| compound | space group | system | functional | result |
|---|---|---|---|---|
| CeIrGe₃ | I4mm, No. 107 | - | r2SCAN meta-GGA | sizes of spin moments (with spin-orbit coupling, Ce) 0.95 μB |
| La₂ScIr₄Si₃ | P-4m2, No. 115 | - | r2SCAN meta-GGA | electrons per atom (filled shells, Ir 5d) 8.1; band centre from the Fermi level (filled shells, Ir 5d) -3.16 eV; electrons per atom (filled shells, Si 3p) 2.8; band centre from the Fermi level (filled shells, Si 3p) -3.94 eV |
| Al₂TiI₆Br₂ | C2/m, No. 12 | - | r²SCAN+U+rVV10 | volume 37.8 Å³ per atom |
| NaNiUSe₃ | Cmcm, No. 63 | - | r2SCAN meta-GGA | plasma frequency 1.39 eV; rms Fermi velocity 2.20 ×10⁵ m/s; resistivity times mean free path 59.2 ×10⁻¹⁶ Ω m²; lowest plasma frequency 0.36 eV; highest plasma frequency 2.20 eV; resistivity times mean free path along best axis 24.3 ×10⁻¹⁶ Ω m² |
| Al₅Si | Cm, No. 8 | - | r2SCAN meta-GGA | electrons per atom (filled shells, Al 3p) 2.0; band centre from the Fermi level (filled shells, Al 3p) -4.80 eV; electrons per atom (filled shells, Si 3p) 2.6; band centre from the Fermi level (filled shells, Si 3p) -4.43 eV |
| K₃La₂AcSe₆ | C2/m, No. 12 | - | r²SCAN+rVV10 | formation energy -2.09 eV per atom |
| Ba₂InGaN | P2₁/m, No. 11 | - | r²SCAN+rVV10 | shear modulus 16.8 GPa; Young's modulus 43.8 GPa; Poisson ratio 0.30; density 5.35 g/cm³; hydrostatic bulk modulus 36.2 GPa; universal anisotropy index 0.82 |
| HoRuB₂ | Pnma, No. 62 | - | r2SCAN meta-GGA | volume 12.2 Å³ per atom |
| Mg₂MnTe₃ | Cc, No. 9 | - | r²SCAN+rVV10 | elastic constant (C11) 60.4 GPa; elastic constant (C12) 31.7 GPa; elastic constant (C13) 28.1 GPa; elastic constant (C22) 60.3 GPa; elastic constant (C23) 28.0 GPa; elastic constant (C33) 63.4 GPa |
| Ca2Zn7Ga | P-4m2 | - | r2SCAN meta-GGA | resistivity times mean free path along worst axis 15.7 ×10⁻¹⁶ Ω m² |
| Rb₆ZrF₁₂ | R-3, No. 148 | - | r2SCAN meta-GGA | magnetisation 0.055 T; spin polarisation at Fermi level -100 % |
| Sc₅HfRh₆ | Cmmm, No. 65 | - | r2SCAN meta-GGA | bulk modulus 156 GPa |
| Cs₂KNp₃S₈ | R3m, No. 160 | - | r²SCAN+rVV10 | effective density of valence states at 300 K 7.5e+19 per cm³; distance to the next valence band of its spin 0.05 eV; distance to the valence top of the other spin 0.60 eV |
| Sr2Ir3Al9 | Cmcm | - | r2SCAN meta-GGA | unscreened plasma energy of free electrons 3.15 eV; least unscreened plasma energy over polarisations 1.47 eV; lowest plasmon 16.13 eV; sunlight absorbed by an opaque piece 52 %; daylight through a 10 nm film 30 %; width of hyperbolic range 0.00 eV |
| RbNaSiS₃ | P-1, No. 2 | - | r²SCAN+rVV10 | nearest neighbours (Si–S) 2.07 Å; nearest neighbours (Na–S) 2.82 Å; nearest neighbours (Rb–S) 3.28 Å |
| YPd₄Sn₆ | I-42m, No. 121 | 119Sn Mössbauer spectrum | r2SCAN meta-GGA | mean isomer shift against CaSnO3 or SnO2 2.11 mm/s |
| C30H26MnN4O4S2 | P-1 | - | r²SCAN+rVV10 | mean Bader charge (N) -1.41 e; mean Bader charge (H) 0.10 e; mean Bader charge (Mn) 1.59 e; mean Bader charge (C) 0.20 e; mean Bader charge (O) -1.22 e; mean Bader charge (S) 0.19 e |
| LaY₄As₅ | C2/m, No. 12 | - | r²SCAN+rVV10 | plasma frequency 1.51 eV; rms Fermi velocity 5.47 ×10⁵ m/s; resistivity times mean free path 121 ×10⁻¹⁶ Ω m² |
| Sc₃IrPd₂Al₃ | P-62m, No. 189 | - | r2SCAN meta-GGA | mean Bader charge (Sc) 1.60 e; mean Bader charge (Ir) -4.31 e; mean Bader charge (Pd) -2.47 e; mean Bader charge (Al) 1.49 e |
| Ni3IrZn | P21/c | - | r2SCAN meta-GGA | resistivity times mean free path along worst axis 17.1 ×10⁻¹⁶ Ω m²; spin polarisation of current 30 % |
| chalcopyrite MgSiN₂ | - | - | r2SCAN meta-GGA | mean Bader charge (Mg) 1.70 e; mean Bader charge (Si) 3.16 e; mean Bader charge (N) -2.43 e |
| MoMnPt6 | P4/mmm | - | r2SCAN meta-GGA | formation energy -0.40 eV per atom |
| CaVP₄O₁₂ | C2/c, No. 15 | - | r²SCAN+U | electron density of states mass 0.34 m_e; effective density of conduction states at 300 K 4.9e+18 per cm³; distance to the next conduction band of its spin 0.47 eV; distance to the conduction bottom of the other spin 0.11 eV; hole mass 9.6 m_e; hole density of states mass 7.0 m_e |
| La₄ScAg₅ | P4/mmm, No. 123 | - | r2SCAN meta-GGA | mean Bader charge (La) 1.28 e; mean Bader charge (Sc) 1.51 e; mean Bader charge (Ag) -1.32 e |